Rh5Mo4V in Pmmm, #47 by DFT-r2SCAN => colour CIELAB (L*) 85, colour CIELAB (a*) 0.00, colour CIELAB (b*) -1, colour CIELAB (C*) 1